First-principles data

nickel on the Sc sublattice at the Σ5 (210)[001] symmetric tilt grain boundary in L1₂-ordered Al3Sc, segregant areal density 0.89 nm^-2 / DFT-PBEsol (remark: not checked against measurements) / segregation energy from the same sort of site in bulk Al3Sc (negative if bound) at the most stable site: -1.13 eV